Simulation summary

- trigonal ordered Mg0.5Cd0.25Zn0.25S (P3m1), (11-20) surface, 10.1-Å-thick slab: RPBE electron affinity 3.2 eV
- Ge3Si (C2/m), (110) surface, 7.6 Å film, hydrogen-capped: DFT-PBEsol electron affinity 3.2 eV
- tetragonal SnPbSeTe (P4/nmm), (100) surface, 8.8-Å-thick slab: DFT-PBEsol electron affinity 3.9 eV
- rock-salt SrS (Fm-3m), (001) surface, 12.1-Å-thick slab: DFT (LDA) electron affinity 2.0 eV
- LiMgH3 (R3c), (11-20) surface, 7.4 Å film: hybrid DFT (HSE06) electron affinity 2.1 eV
- tetragonal Li2CaGeO4 (I-42m), (100) surface, 5.1-Å-thick slab: DFT-PBE electron affinity 3.4 eV
- orthorhombic ordered Ba0.5Sr0.5O2 (Pmn21), (100) surface, 10.1-Å-thick slab: DFT-PBEsol electron affinity 1.0 eV
- Cd2SbPS6, sheet: DFT-PBEsol (remark: doubtful) electron affinity 4.7 eV